First-principles data

1. Mg2Ge4Te2SSe3 [#8]: r2SCAN meta-GGA (remark: doubtful: the cell and its end members may not have kept one structure) energy of mixing from Mg2Ge4S3Se3 and Mg2Ge4Te3Se3 in the Cm structure -12.86 meV/atom